Computed values

[PET-OMat-S (machine-learned potential)] Y3Sc2Ga3N8 (space group Cm) (remark: without LO-TO splitting): highest zone-center phonon frequency = 678 cm-1
[DFT-PBE] ScBN2 (space group Cm), -2% biaxial strain in the (001) plane: calculated band gap = 0.83 eV